Calculations on an interstitial O2 molecule in amorphous InGaZnO4 of low density (4.75 g/cm³) with HISS (remark: a learned potential made the glass; not checked against measurements, and a related check on crystals missed) yield a void-adjacent-site standard deviation of the effective U of 0.29 eV.